Computed values

## Fe3Ni (space group No. 123)
r2SCAN results
magnetization M: 2.32 μ_B/atom

## AgPuO(PO4) (space group No. 15)
r²SCAN shifted to the HSE06 gap results
index of refraction for 589 nm light polarized perpendicular to the bc-plane: 1.80
index of refraction for b-polarized light (589 nm): 1.89
n_c(589 nm): 2.22